Computed values

Th2TiNbSb2 (No. 71) / r²SCAN / magnetization M: 0.05 μB/atom
FrK2As (No. 225) / GGA-PBEsol / mass per unit volume: 4.37 g cm⁻³ / formation energy ΔEcp relative to the most competing phases: 38 meV per atom